orthorhombic Ga2AlAs3 in Imm2, +1.5% (001) biaxial strain
functional: PBE
strain energy: 3.460 meV/atom
mean biaxial stress (tension positive): 1.522 GPa

rhombohedral ordered Ge0.2Si0.8 in R-3m
functional: PET-OMat-S (machine-learned potential)
volume per atom: 21 Å3/atom